Calculated properties

* baddeleyite-type TaNO(0 0 1), 7.7 Å thick: PBE electron affinity (EA) 4.84 eV
* zinc blende cadmium monosulfide (F-43m, no. 216): PBE longitudinal acoustic velocity (polycrystalline average) 4.324 km s⁻¹, S-wave velocity of the polycrystalline material 1.984 km s⁻¹, elastic-constant Debye temperature T_D 225.6 K [expt.: CdS (hexagonal, P63mc): Debye temperature = 215 K; CdS (hexagonal, class 6mm, P63mc): transverse speed of sound = 1800 m/s, or 1.8 km/s (piezoelectrically stiffened shear mode v4D); CdS (wurtzite, P63mc): longitudinal speed of sound = 4.24 km/s]
* 4H-copper(0001), 6.3 Å thick: PBE+D3 theoretical electronic band gap 0.00 eV [expt.: bulk Cu (phase not stated): band gap = 0 eV (a metal, no gap)]
* CdZnSe2O6 (P2_1/c, no. 14): HSE06 (remark: doubtful: it includes the strain energy of another functional's geometry) ΔE_mix vs. Pnma CdSeO3 and Pnma ZnSeO3 2.680 meV/atom